Computed values

When CaCdTi4O8 [Amm2] is calculated with MACE-MPA-0 (machine-learned potential) (remark: without LO-TO splitting), the highest phonon wavenumber at q = 0 (without LO–TO splitting) is 619 1/cm.
We ran EAM (force field) on CuPt6Co4Fe [Pmm2] (remark: without LO-TO splitting) and found that its highest phonon wavenumber at q = 0 (without LO–TO splitting) is 243 1/cm.
When AlNiFe2C [P4/mmm] is calculated with PET-OMat-S (machine-learned potential) (remark: without LO-TO splitting), the highest phonon wavenumber at q = 0 (without LO–TO splitting) is 667 1/cm.
We ran DFT (r2SCAN) on PdTl2F3Cl [Amm2] (remark: without LO-TO splitting) and found that its highest phonon wavenumber at q = 0 (without LO–TO splitting) is 494 1/cm.